trigonal AlAs$_{4}$GaIn$_{4}$Sb$_{2}$ (space group P3m1), -0.8% [1$\bar{1}$00] uniaxial strain / PET-OMAD-S (machine-learned potential) / E(ε) − E(0): 0.401 meV atom⁻¹ / axial stress under uniaxial loading (tensile positive): -0.563 GPa
21R-CSi, ε = +1.5% along [0001], all other strain components zero / EDIP (force field) / E(ε) − E(0): 3.271 meV atom⁻¹ / axial stress under uniaxial loading (tensile positive): 6.691 GPa